Computed values

Crystal  System  Method  Remark  Initial-state O 1s binding-energy shift (relative to its element's mean in the defect-free film) [eV]  Initial-state O 1s binding-energy shift (relative to the same atom without the defect) [eV]
amorphous In-Ga-Zn oxide (In:Ga:Zn = 3:2:1)  O atom (bonded to 2 In and 1 Ga; to 2 In, 1 Ga and 1 Zn without the defect; 2.68 Å from the defect) at an O vacancy (charge +2; the missing O was bonded to 2 In and 1 Zn; nearest metals In at 2.3 Å, In at 2.6 Å, Zn at 2.8 Å, Ga at 2.9 Å and Ga at 3.4 Å)  r²SCAN  not checked against measurements; a learned potential made the glass; without the cell's charged background, about 0.2 eV higher per unit of positive charge; with the core hole its sign may differ  -0.22  0.16